| compound | symmetry | case | theory | result |
|---|---|---|---|---|
| monoclinic Sc₈As₃Se₄ | #12 | point defect S_Se (site 1 of 3), 25% S | HSE12s | D(E) averaged from about 0.4 eV below to about 0.4 eV above E_F 0.365 states/eV per atom |
| trigonal AgAuCuSn | #156 | - | PBEsol | min. optical phonon freq. at Γ (imag. as negative) 91.85 1/cm |